Simulation summary

## Al3InGa2As6 (space group P1)
PET-OMat-S (machine-learned potential) results
alloy formation enthalpy from the Cm parent compounds In2GaAs3 and Al2GaAs3: 4.305 meV/atom